Fr2TlYI6 (Fm-3m) / r2SCAN+rVV10 / volume per atom 49.7 Å^3/atom